Simulation summary

compound & symmetry & method & density of states within about 0.2 eV of the Fermi level [states/eV per atom] & spin polarisation near the Fermi level [%] & largest spin moment on one atom [μB] \\
\hline
cubic Co$_4$NiTa & F$\bar{4}$3m & optB86b-vdW & 1.771 & -65.83 & 0.938 \\